| crystal | space group | system | functional | remark | result |
|---|---|---|---|---|---|
| Ti2TaSi2 | #127 | - | rev-vdW-DF2 | doubtful: it includes the strain energy of another functional's geometry | energy of formation -0.75 eV/atom |
| Sc6PdSi2 | P-62m | (10-10) surface, 18.9 Å film | HSE06 hybrid DFT | doubtful: it includes the strain energy of another functional's geometry | surface energy 1.19 J/m2 |
| Mg2Pd10Al3Ga | Amm2 | - | SG4 | - | density of states within about 0.4 eV of the Fermi level 0.351 states/eV per atom; energy of mixing from MgPd5Al2 and MgPd5Ga2 in the I4/mmm structure -0.619 meV/atom |
| Ta2Ge(100) surface | #62 | 6.8 Å film | DFT-LDA | - | work function 3.29 eV |
| BaAs3 | #14 | - | HSEsol | - | calculated smallest direct gap 1.783 eV |
| ZrVS4(010) surface | #7 | 12.0 Å film | r2SCAN meta-GGA | - | mean distance to the nearest neighbour 2.343 Å; distance between the film's outermost nuclei 11.95 Å; shortest distance between two atoms 2.197 Å |
| Pd6Ge2As | #157 | Si(Ge) defect, 1 in 12 | r2SCAN+rVV10 | - | density of states within about 0.4 eV of the Fermi level 0.249 states/eV per atom |
| YSc3Sb4 | #65 | Zr(Sc) defect (site 1 of 2), 1 in 12 | HSE06 hybrid DFT | - | substitution energy 0.68 eV |
| Sr3Sn2O7 | #63 | Cu(Sn) defect, 1 in 4 | r2SCAN-L | - | net spin moment of the cell 1 μB; largest spin moment on one atom 0.424 μB |
| BaNiGe(001) surface | #64 | 11.6 Å film | HSE06 hybrid DFT | - | calculated band gap 0.00 eV |
| CrRu2 | #62 | - | MACE-MPA-0 (machine-learned potential) | - | lowest optical phonon at the zone centre (negative if imaginary) 85.06 cm⁻¹ |
| TiRh2 | - | thin film exposing the (010) face, about 12 Å thick, with Ta for the outermost Ti | r2SCAN meta-GGA | - | density of states within about 0.2 eV of the Fermi level 0.521 states/eV per atom |
| Y6RhIn2 | #189 | Xe(i)^{×} defect, 27-atom cell, from the pure elements | HSE06 hybrid DFT | doubtful: it includes the strain energy of another functional's geometry | defect formation energy 4.32 eV |
| CeNi4B | #191 | V(B)^{×} defect, 36-atom cell, from the pure elements | r2SCAN meta-GGA | - | defect formation energy 1.07 eV |
| TaIr5 | Cmmm | (010) surface, 5.8 Å film | DFT-LDA | - | calculated band gap 0.00 eV |
| tantalum disilicide | #153 | Cu(Ta) defect, 1 in 9 | r2SCAN meta-GGA | - | substitution energy 3.41 eV |
| LaYCu2O4 | #164 | S(O) defect (site 2 of 2), 1 in 16 | DD-r2SCANH | - | calculated widest gap near the Fermi level 4.280 eV; calculated gap between filled and empty levels 4.280 eV |
| CaCuBi | #157 | - | HSE06 hybrid DFT | - | calculated gap between filled and empty levels 0.077 eV |
| Ba3FeBi2O9 | #164 | O(i)^{×} defect, 30-atom cell, from the pure elements | HSE06 hybrid DFT | doubtful: it includes the strain energy of another functional's geometry | defect formation energy 1.34 eV |
| gamma-molybdenum monocarbide | - | Hf(Mo) defect, 1 in 18 | r2SCAN+SOC | doubtful: it includes the strain energy of another functional's geometry | substitution energy 0.46 eV |
| MnFe2ZnN | #123 | Mn(Zn)^{×} defect, 30-atom cell | HSE03 | - | net spin moment of the cell 55.4 μB; largest spin moment on one atom 3.998 μB |
| D022 TaPd3 | #139 | Mg(Pd) defect (site 1 of 2), 1 in 27 | r2SCAN+SOC | - | density of states within about 0.4 eV of the Fermi level 0.385 states/eV per atom |
| Co2Pd5Ni4 | #10 | Zn(Co) defect, 1 in 6 | DFT (PBEsol) | - | lattice constant a 6.607 Å; lattice constant b 2.604 Å; lattice constant c 8.154 Å; mean distance from the doped site to its 11 nearest neighbours 2.493 Å; change in volume per atom 0.476 % |
| YVGe(100) surface | #129 | 5.8 Å film | DFT (PBEsol) | - | work function 3.55 eV |